BeZnI$_2$Br$_2$ (C2, no. 5)
functional: HSE06+D3
highest zone-centre vibration of the computed cell: 494.4 cm⁻¹
energy of mixing from BeZnI4 and BeZnBr4 in the I222 structure: 3.229 meV/atom

zinc silicon arsenide (Pna2$_1$, no. 33)
functional: GGA-PBEsol
highest zone-centre vibration of the computed cell: 401.5 cm⁻¹

wurtzite aluminum arsenide (P6$_3$mc, no. 186)
functional: r²SCAN
highest zone-centre vibration of the computed cell: 366.2 cm⁻¹

As$_3$P (P-1, no. 2)
functional: rVV10
highest zone-centre vibration of the computed cell: 322.9 cm⁻¹
energy of mixing from P and As in the Cmce structure: 21.95 meV/atom

CuHg$_2$GaSe$_3$S (Cm, no. 8)
functional: r²SCAN
highest zone-centre vibration of the computed cell: 302.8 cm⁻¹

germanium diselenide (P3$_1$21, no. 152)
functional: HSE
highest zone-centre vibration of the computed cell: 293.2 cm⁻¹

Mn3Pt (Pm-3m)
functional: HISS
remark: doubtful
highest zone-centre vibration of the computed cell: 300.0 cm⁻¹

Na2YAgIBr5 (P1)
functional: GGA-PBEsol
highest zone-centre vibration of the computed cell: 198.7 cm⁻¹

lithium hexafluorozirconate (P-31m, no. 162)
functional: GGA-PBEsol
highest zone-centre vibration of the computed cell: 570.9 cm⁻¹

LaYC$_4$ (Cmmm, no. 65)
functional: MACE-MPA-0 (machine-learned potential)
highest zone-centre vibration of the computed cell: 1696 cm⁻¹
energy of mixing from YC2 and LaC2 in the I4/mmm structure: 43.30 meV/atom

HfH$_2$S$_2$ (C2/m, no. 12)
functional: HSE06+D3(BJ)
remark: doubtful: the cell may not be fully relaxed
highest zone-centre vibration of the computed cell: 4289 cm⁻¹

MgMn$_2$O$_3$ (Immm, no. 71)
functional: HSE
remark: not the ground state
highest zone-centre vibration of the computed cell: 595.9 cm⁻¹
largest spin moment on one atom: 4.437 μB

AlSe2 (P-1)
functional: LDA
highest zone-centre vibration of the computed cell: 453.9 cm⁻¹

Rb2Cs2OIBr (No. 107)
functional: r²SCAN+D3(BJ)-ATM
highest zone-centre vibration of the computed cell: 239.1 cm⁻¹
energy of mixing from Cs2Rb2OBr2 and Cs2Rb2OI2 in the I4/mmm structure: 3.392 meV/atom

ordered Cd$_{0.5}$Zn$_{0.5}$Sc (P4/mmm, no. 123)
functional: PET-MAD-S 1.6 (machine-learned potential)
highest zone-centre vibration of the computed cell: 231.1 cm⁻¹

La$_2$Pt$_2$IBr (C2/m, no. 12)
functional: r²SCAN+D3(BJ)
highest zone-centre vibration of the computed cell: 173.4 cm⁻¹
energy of mixing from LaPtI and LaPtBr in the P-3m1 structure: 1.085 meV/atom